DFT results

OsO₂Cl (space group P4/mmm, No. 123) by PBEsol => mass density 6.33 g/cm³, density of states at the Fermi level 0.40 per eV per atom
LiPbF₃ (space group R3̄c, No. 167) by r²SCAN => mean atomic volume 11.9 Å3/atom